BaLaNi2Bi2 (P-3m1, No. 164); AM05; formation energy from the elements: -0.44 eV atom⁻¹
GaTaO4 (Cmmm, No. 65), uniaxially strained by +3% along [100]; r2SCAN (remark: without LO-TO splitting); ω_max(Γ): 798 1/cm